Computed values

With binary-encounter-Bethe (BEB) theory on Hartree-Fock orbitals with an ωB97M-V threshold, we obtain for gaseous NbF3 (name: niobium trifluoride) (remark: not checked against measurements; Hartree-Fock's electronic state may differ from DFT's; a ground state's spin is unsure) an electron-impact total ionization cross section (TICS) at 10 eV of 0.0993 Å², an electron-impact total ionization cross section (TICS) at 12 eV of 0.304 Å², an electron-impact total ionization cross section (TICS) at 15 eV of 0.618 Å², an electron-impact total ionization cross section (TICS) at 20 eV of 1.41 Å², an electron-impact total ionization cross section (TICS) at 30 eV of 3.42 Å² and an electron-impact total ionization cross section (TICS) at 50 eV of 5.45 Å². With optB88-vdW//rev-vdW-DF2, we obtain for the elementary step CHCHCHCH(CH)O* + O* → CHCHCHCH(C)O* + OH* on Mo(111) (remark: the same calculation in rev-vdW-DF2 missed its lab check) an E$_{act}$ vs. separately adsorbed reactants of 1.05 eV. Calculations on an O atom (bonded to 2 In and 2 Zn; to 1 In and 2 Zn without the defect; 1.82 Å from the defect) at an O vacancy holding two H (charge +2; as one H on metal and a hydroxyl; the missing O was bonded to 1 In, 1 Ga and 2 Zn; nearest metals Ga at 1.8 Å, Zn at 2.1 Å, In at 2.3 Å, Zn at 2.5 Å and Zn at 3.3 Å) in InGaZnO$_{4}$ quenched into the amorphous state at 270 K ps⁻¹ with LAK on r²SCAN geometries (remark: such values missed their lab check; a learned potential made the glass; the sign means little, as η is near 1) yield a C_Q(¹⁷O) of -2.17 MHz. With LC-ωPBE-D3(BJ)/SMD//B3LYP-D4, we obtain for NH$_{3}$-induced Si–O bond scission in Si(CH$_{3}$)$_{3}$–OSiH$_{3}$ (low-k OSG cluster model) in water (3 further explicit waters, etchant at 1 mol/L, associative path) (remark: this method missed its lab check) a free energy of the pre-reaction complex with respect to the isolated reactants at 25 °C of 33.6 kJ mol⁻¹, a Gibbs energy of the addition intermediate at 25 °C measured from the isolated reactants of 76.9 kJ mol⁻¹, a Gibbs free energy change ΔG on going from the separated reactants to the second TS (Si–O scission) at 25 °C of 111.4 kJ mol⁻¹ and a free energy of the product complex with respect to the isolated reactants at 25 °C of 79.0 kJ mol⁻¹.